Q: What does r2SCAN+U+rVV10 give for C10H14MnO12 (C2/c, #15)?
A: The density-of-states mass of conduction electrons is 13 mₑ, the effective density of states at the conduction band edge at 300 K is 1.1e+21 cm^-3, the splitting between the lowest CB and the next like-spin CB is 0.00 eV, the energy separation to the opposite-spin conduction band minimum is 0.00 eV, the hole effective mass is 19 mₑ and the hole DOS effective mass is 8.6 mₑ.

Q: What does r2SCAN+U give for CaCoTeO6 (C2)?
A: The density-of-states mass of conduction electrons is 16 mₑ, the effective density of states at the conduction band edge at 300 K is 1.5e+21 cm^-3, the splitting between the lowest CB and the next like-spin CB is 0.56 eV, the energy separation to the opposite-spin conduction band minimum is 0.25 eV, the hole effective mass is 3.3 mₑ and the hole DOS effective mass is 3.3 mₑ.

Q: What does r2SCAN meta-GGA give for palladium zirconium sulfide (PdZr2S4) (Cm, #8)?
A: The density-of-states mass of conduction electrons is 1.0 mₑ, the effective density of states at the conduction band edge at 300 K is 2.6e+19 cm^-3, the ΔE to next CB is 0.32 eV, the hole effective mass is 0.94 mₑ, the hole DOS effective mass is 1.5 mₑ and the effective density of states at the valence band edge at 300 K is 4.6e+19 cm^-3.

Task: estimate the r2SCAN+rVV10 result for C4H10I3NOPb (P212121).
Answer: density-of-states mass of conduction electrons 3.2 mₑ, effective density of states at the conduction band edge at 300 K 1.4e+20 cm^-3, ΔE to next CB 0.00 eV, hole effective mass 1.7 mₑ, hole DOS effective mass 5.0 mₑ and effective density of states at the valence band edge at 300 K 2.8e+20 cm^-3

Q: What does r2SCAN meta-GGA give for NbAsO4 (Pna21)?
A: The density-of-states mass of conduction electrons is 9.0 mₑ, the effective density of states at the conduction band edge at 300 K is 6.7e+20 cm^-3, the ΔE to next CB is 0.00 eV, the hole effective mass is 4.3 mₑ, the hole DOS effective mass is 8.6 mₑ and the effective density of states at the valence band edge at 300 K is 6.4e+20 cm^-3.

Q: What does r2SCAN meta-GGA give for rubidium potassium gallium fluoride (Rb2KGa3F12) (R-3m, #166)?
A: The density-of-states mass of conduction electrons is 0.56 mₑ, the effective density of states at the conduction band edge at 300 K is 1.1e+19 cm^-3, the ΔE to next CB is 3.38 eV, the hole effective mass is 28 mₑ, the hole DOS effective mass is 44 mₑ and the effective density of states at the valence band edge at 300 K is 7.4e+21 cm^-3.

Task: estimate the r2SCAN meta-GGA result for Zn3TeO6 (C2/c).
Answer: density-of-states mass of conduction electrons 0.28 mₑ, effective density of states at the conduction band edge at 300 K 3.7e+18 cm^-3, ΔE to next CB 2.42 eV, hole effective mass 2.3 mₑ, hole DOS effective mass 2.9 mₑ and effective density of states at the valence band edge at 300 K 1.3e+20 cm^-3

Q: What does r2SCAN meta-GGA give for lithium lanthanum neptunium sulfide (LiLa2NpS6) (P21/c, #14)?
A: The density-of-states mass of conduction electrons is 5.9 mₑ, the effective density of states at the conduction band edge at 300 K is 3.6e+20 cm^-3, the splitting between the lowest CB and the next like-spin CB is 0.00 eV, the hole effective mass is 17 mₑ, the hole DOS effective mass is 8.9 mₑ and the effective density of states at the valence band edge at 300 K is 6.6e+20 cm^-3.

Task: estimate the r2SCAN+rVV10 result for K3AsSe4 (Pnma, #62).
Answer: density-of-states mass of conduction electrons 0.75 mₑ, effective density of states at the conduction band edge at 300 K 1.6e+19 cm^-3, ΔE to next CB 0.14 eV, hole effective mass 2.8 mₑ, hole DOS effective mass 3.8 mₑ and effective density of states at the valence band edge at 300 K 1.9e+20 cm^-3

Task: estimate the r2SCAN meta-GGA result for NaH2As3O9 (P-1, #2).
Answer: density-of-states mass of conduction electrons 0.54 mₑ, effective density of states at the conduction band edge at 300 K 1e+19 cm^-3, ΔE to next CB 1.53 eV, hole DOS effective mass 28 mₑ, effective density of states at the valence band edge at 300 K 3.7e+21 cm^-3 and splitting of the top two valence bands 0.00 eV

Task: estimate the r2SCAN+rVV10 result for Ra3As2S8 (P-3m1, #164).
Answer: density-of-states mass of conduction electrons 0.42 mₑ, effective density of states at the conduction band edge at 300 K 6.9e+18 cm^-3, ΔE to next CB 0.55 eV, hole effective mass 0.92 mₑ, hole DOS effective mass 1.8 mₑ and effective density of states at the valence band edge at 300 K 5.9e+19 cm^-3

Q: What does r2SCAN meta-GGA give for intermetallic HfAuIn (F-43m, #216)?
A: The density-of-states mass of conduction electrons is 1.0 mₑ, the effective density of states at the conduction band edge at 300 K is 2.7e+19 cm^-3, the ΔE to next CB is 1.28 eV, the hole effective mass is 0.90 mₑ, the hole DOS effective mass is 4.1 mₑ and the effective density of states at the valence band edge at 300 K is 2.1e+20 cm^-3.

Task: estimate the r2SCAN meta-GGA result for gallium tin oxide (Ga2SnO4) (Ama2, #40).
Answer: density-of-states mass of conduction electrons 1.3 mₑ, effective density of states at the conduction band edge at 300 K 3.8e+19 cm^-3, ΔE to next CB 0.45 eV, hole effective mass 2.9 mₑ, hole DOS effective mass 8.5 mₑ and effective density of states at the valence band edge at 300 K 6.2e+20 cm^-3

Q: What does r2SCAN+U give for bismuth chromium tantalum oxide (BiCrTaO6) (Cmm2, #35)?
A: The density-of-states mass of conduction electrons is 0.65 mₑ, the effective density of states at the conduction band edge at 300 K is 1.3e+19 cm^-3, the splitting between the lowest CB and the next like-spin CB is 2.17 eV, the energy separation to the opposite-spin conduction band minimum is 0.03 eV, the hole effective mass is 1.4 mₑ and the hole DOS effective mass is 2.2 mₑ.

Task: estimate the r2SCAN meta-GGA result for silver zinc fluoride (Ag3ZnF6) (P21/c, #14).
Answer: density-of-states mass of conduction electrons 17 mₑ, effective density of states at the conduction band edge at 300 K 1.7e+21 cm^-3, splitting between the lowest CB and the next like-spin CB 0.00 eV, hole effective mass 35 mₑ, hole DOS effective mass 22 mₑ and effective density of states at the valence band edge at 300 K 2.5e+21 cm^-3

Q: What does r2SCAN+U give for lithium magnesium manganese fluoride (Li2MgMnF6) (R3, #146)?
A: The density-of-states mass of conduction electrons is 0.38 mₑ, the effective density of states at the conduction band edge at 300 K is 5.9e+18 cm^-3, the splitting between the lowest CB and the next like-spin CB is 4.57 eV, the energy separation to the opposite-spin conduction band minimum is 0.61 eV, the hole effective mass is 32 mₑ and the hole DOS effective mass is 24 mₑ.